First-principles data

Q: What does HSE06@PBE give for YAgSe$_2$(11$\bar{2}$0) (space group P3m1) (4.1 Å thick)?
A: The E$_{vac}$ − E$_{CBM}$ is 3.15 eV.

Task: estimate the r2SCAN result for the F$_{O}$ defect (5-fold site) in post-perovskite CaIrO$_3$ (1 of 18 replaced).
Answer: cell parameter a 3.189 Å, unit-cell parameter b 9.765 Å, unit-cell parameter c 7.305 Å, average bond length at the dopant site (2 nearest neighbors) 2.182 Å and relative change in volume per atom 0.558 %

Task: estimate the r²SCAN+D3(BJ) result for orthorhombic SiP$_2$ (space group Pbam).
Answer: harmonic mean of the directional hole effective masses 0.695 m_0

Q: What does r2SCAN give for LaCuOS(100) (space group P4/nmm) (3.9 Å thick)?
A: The average distance from each atom to its closest neighbor is 2.280 Å, the geometric slab thickness excluding atomic radii is 2.674 Å and the shortest interatomic distance is 2.270 Å.

Q: What does PBEsol give for InAlPSb (space group R3m)?
A: The DOS within ~0.4 eV of E$_F$ is 0.113 states/eV per atom.

Q: What does PBEsol give for Bi substituting for Se in Pb3SnSeTe3 (space group P4/mmm) (1 in 4)?
A: The ΔE$_{sub}$ is 1.50 eV.

Task: estimate the LDA result for a sheet of CrSBr.
Answer: largest atomic spin magnetic moment 2.785 μ_B

Q: What does PBEsol give for Cd$_2$ZnSeTe$_2$ (space group P3m1)?
A: The theoretical largest gap near E$_F$ is 0.342 eV and the theoretical E$_{LUMO}$ − E$_{HOMO}$ is 0.342 eV.